{"compound": "Sc₈C₅", "space_group": "No. 12", "system": "Hf_{Sc} (site 2 of 3), substituted fraction x = 1/16", "method": "HSE06", "density of states within about 0.4 eV of the Fermi level [states/eV per atom]": 0.396}
{"compound": "La₂IrPd(110) surface", "space_group": "No. 225", "system": "5.0 Å slab", "method": "PBEsol", "work function [eV]": 2.68}
{"compound": "Ba₂CoZnN", "space_group": "No. 123", "system": "Mg_{Co}, substituted fraction x = 1/6", "method": "r²SCAN", "substitution energy [eV]": 0.34}
{"compound": "ordered Cd₀.₈₇₅Hg₀.₁₂₅S₀.₇₅Se₀.₂₅", "space_group": "No. 156", "system": "Sb_{Se} (next to 1 Cd and 3 Hg), substituted fraction x = 1/6", "method": "r²SCAN", "calculated widest gap near the Fermi level [eV]": 0.290, "calculated gap between filled and empty levels [eV]": 0.000}
{"compound": "TaPtSi", "space_group": "No. 11", "method": "SOGGA", "calculated band gap [eV]": 0.00}
{"compound": "Ga₂AlNP₂", "space_group": "No. 119", "method": "AM05", "hole mass (harmonic mean over directions) [m_e]": 0.261}
{"compound": "PdPt5AlIn", "space_group": "Immm", "method": "r2SCAN+D3(BJ)", "volume [Å³ per atom]": 15.2}
{"compound": "MnGaGe", "space_group": "No. 129", "system": "Re_{Ge}, substituted fraction x = 1/8", "method": "r²SCAN", "substitution energy [eV]": 1.22}
{"compound": "LiNbO3-type zinc metatitanate", "space_group": "No. 161", "system": "Ag_{Zn}, with 25% silver", "method": "LDA", "net spin moment of the cell [μB]": 1, "largest spin moment on one atom [μB]": 0.365}
{"compound": "Ru₂PtAl₃", "system": "thin (101)-oriented layer, parent-cubic {310} orientation, thickness of about 11 Å, with replacement of the outermost aluminum by silicon", "method": "HSE06", "density of states within about 0.2 eV of the Fermi level [states/eV per atom]": 0.295}
{"compound": "TiTaNiAu", "space_group": "P4mm", "system": "Cu substituting for Ni, 1 in 8", "method": "r²SCAN", "density of states within about 0.4 eV of the Fermi level [states/eV per atom]": 0.491}
{"compound": "VTaC2", "space_group": "P3", "method": "optB88-vdW", "density of states within about 0.4 eV of the Fermi level [states/eV per atom]": 0.494}